bare tungsten(110), reaction SiH3(NSi2H6) → SiH2(NSi2H6)* + H* at a full inhibitor layer of aniline (bound by aniline → C6H6N* + ½ H2; 2.7 per nm²), less one molecule per cell,, slab cell with a surface area of 1.48 nm² by optB88-vdW//r²SCAN+rVV10 (remark: not checked against measurements; from a constrained structure, not a true saddle) -> transition-state energy referenced to the reactants at infinite separation -3.28 eV, TS energy on the inhibited surface relative to that on the uninhibited surface, each at its best site 2.08 eV
bare ruthenium(0001), reaction HfCp2Me2 → C12H15Hf* + H* (by C-H scission; HfCp2Me2 = bis(cyclopentadienyl)dimethylhafnium) at a full inhibitor layer of acetic acid (bound by AcOH → C2H3O2* + ½ H2; 7.6 per nm²), less one molecule per cell,, slab cell with a surface area of 1.57 nm² by rev-vdW-DF2//r²SCAN+rVV10 (remark: not checked against measurements; a product has no bond to the surface, and might desorb; includes a rearrangement of the surface; other bonds change too; the inhibitors move aside, over an unknown barrier) -> reaction energy to the adsorbed products, relative to the separated reactants 0.37 eV